DFT results

[r2SCAN on HSE06 geometries] monoclinic HfO2, iron interstitial, charge 0, spin 1, about C1 symmetry, nucleus: Hf with 7 O at 2.09 to 2.25 Å and 1 Fe at 2.62 Å, 2.62 Å from the atom with the most spin (remark: hardly checked against measurements for such a metal; the orbital term is left out, and may be large; the isotropic part lacks core polarization): isotropic component of the ¹⁷⁷Hf hyperfine tensor = -9.97 MHz, axial part (A∥ − A_iso)/2 of the ¹⁷⁷Hf hyperfine tensor = -1.15 MHz